Calculated properties

* Rb<sub>3</sub>Ge<sub>2</sub>Br<sub>7</sub> (P2<sub>1</sub>/c): r2SCAN+rVV10 modulus of elasticity in shear 8 GPa, elastic modulus 20 GPa
* AgCuCdO<sub>4</sub> (C2/c), temperature: 300: Boltzmann equation in PET-MAD, on a structure that the potential relaxed and DFT didn't relative coherence contribution to the lattice thermal conductivity at 300 K (BTE, machine-learned potential) 5.09 %, Γ<sub>4ph</sub>/Γ<sub>total</sub> of heat-carrying modes (300 K, BTE, ML potential) 6.9 %, phonon mean-free-path at a normalised accumulated thermal conductivity of 0.5 at 300 K (Peierls–Boltzmann equation, ML interatomic potential) 39.3 nm, a-axis lattice thermal conductivity at 300 K (BTE, machine-learned potential) 5.92 W m⁻¹ K⁻¹, lattice thermal conductivity along the b axis at 300 K from the Boltzmann transport equation with a machine-learning potential 6.38 W m⁻¹ K⁻¹, κ<sub>ph</sub> ∥ c (300 K, BTE, ML potential) 6.05 W m⁻¹ K⁻¹
* RbSn3Sb3 (Cmc21): HSE06 hybrid DFT calculated VBM–CBM gap 1.0 eV
* Ta<sub>6</sub>C<sub>3</sub>N (R-3): r2SCAN meta-GGA crystallographic density D<sub>x</sub> 14.91 g cm⁻³, energy above the lowest-energy combination of other phases 79 meV atom⁻¹, crystal binding energy relative to isolated atoms 8.25 eV atom⁻¹, density of states at the Fermi level 0.45 per eV per atom
* Sc<sub>6</sub>Os<sub>6</sub>Ge<sub>3</sub>SiB<sub>2</sub> (P-6): r2SCAN meta-GGA mean atomic volume 15 Å³/atom
* CaFe2O4-type BaLa<sub>2</sub>O<sub>4</sub>: r2SCAN meta-GGA modulus of elasticity in shear 42 GPa, elastic modulus 109 GPa
* CaMgSi<sub>2</sub>As<sub>4</sub> (I-4): a fit to the RPA's screening (on r2SCAN's bands) inverse screening length 1.18 Å⁻¹
* Heusler Fe<sub>2</sub>TiSn (Fm-3m): r2SCAN meta-GGA site magnetic moment (max.) 2.19 Bohr magnetons, magnetisation μ<sub>0M</sub> 0.00 T, absolute DOS spin polarization at E<sub>F</sub> 0.00 %
* MgZnGe3Te5 (R3m): HSE06 hybrid DFT calculated E<sub>g</sub>^dir 1.47 eV, calculated energy gap including spin-orbit interaction 1.18 eV
* Li<sub>2</sub>Bi<sub>2</sub>Nb<sub>2</sub>O<sub>9</sub> (P-3c1): HSEsol formation energy -2.1 eV atom⁻¹
* CuBe<sub>4</sub>O<sub>5</sub> (P4<sub>2</sub>/mmc): r2SCAN+U (remark: without LO-TO splitting) ω<sub>max</sub>(Γ) 1065 cm-1
* Be<sub>5</sub>Al<sub>3</sub>B<sub>4</sub> (P-43m): r2SCAN meta-GGA mean atomic volume 10 Å³/atom
* ScGa<sub>2</sub>RhO<sub>6</sub> (R-3m): r2SCAN meta-GGA incompressibility 215 GPa
* YMnCo4 (P63mc), (0001) surface: r2SCAN meta-GGA surface energy σ 1.9 J m-2
* Mo8BS16Br3 (P-3): r2SCAN+rVV10 modulus of elasticity in shear 25 GPa, elastic modulus 64 GPa
* ThSi<sub>3</sub>O<sub>8</sub> (C2/m): r2SCAN meta-GGA mean atomic volume 11 Å³/atom